Calculated properties

When a-Sn–Zn–Hf–O (20.4 at.% Sn, 13.2 at.% Zn, 4.2 at.% Hf and 62.3 at.% O) is calculated with r2SCAN (remark: a learned potential made the glass), the total dielectric constant (electronic + ionic) is 15.7.